* bare Ru(0001) vs. a-Al₂O₃ (7.2 OH/nm²), initial uptake of tetrakis(dimethylamido)titanium with no inhibitor, at 10 Pa precursor: transition-state theory on rev-vdW-DF2//r2SCAN+rVV10 (no better than guessing on published processes) (remark: this method missed its lab check on sticking probabilities; first steps on ideal surfaces, not a film's selectivity; one patch of a glass that a learned potential made; the limits are for a further step that takes 1 s or no time; the slab has a lower form; this approach missed its lab check on selectivity; uptake on Ru(0001) may be too high) lower limit of log10 of the uptake rate on Ru(0001) over that on Al2O3 (250 °C) 0.0, lower limit of log10 of the uptake rate on Ru(0001) over that on Al2O3 (350 °C) 0.0, upper limit of log10 of the uptake rate on Ru(0001) over that on Al2O3 (250 °C) 1.9, upper limit of log10 of the uptake rate on Ru(0001) over that on Al2O3 (350 °C) 3.3